hydroxylated α-cristobalite SiO2(101) with 4.9 single silanols per nm², reaction O-H* + SbI3 → O-SbI2* + HI (first ligand exchange), periodic surface cell, 1.63 nm² | ωB97M-V//r2SCAN+rVV10 with a CCSD(T) cluster correction (remark: r2SCAN+rVV10 missed its lab check on barriers; a higher saddle may lie on the way) | Ea from the adsorbed state 1.22 eV | ETS relative to separated reactants 0.40 eV | Eb,rev referenced to the adsorbed products 0.36 eV | ΔE‡_overall, largest rise from any state to a subsequent one, desorption step included 1.22 eV
cubic carbon (Fd-3m, cubic), magnesium–oxygen defect pair (Mg_C–O_C), charge 0, spin 1, about Cs symmetry, nucleus: C with 3 C at 1.49 to 1.50 Å and 1 Mg at 2.01 Å, 4.31 Å from the atom with the most spin | r2SCAN on HSE06 geometries (remark: the ground state is unsure; in a test radical the isotropic part was over 25% off the all-electron value) | carbon-13 contact hyperfine coupling 58.3 MHz | b(¹³C) (where A∥ = a + 2b) 24.1 MHz